{"compound": "1T-platinum diselenide", "system": "two-dimensional structure, 2 ML", "method": "LDA", "electron affinity [eV]": 4.89}
{"compound": "half-Heusler YAuPb(110) surface", "system": "11.9 Å thick layer", "method": "GGA-PBEsol", "mean distance to the nearest neighbour [Å]": 2.882, "distance between the film's outermost nuclei [Å]": 10.19, "shortest distance between two atoms [Å]": 2.794}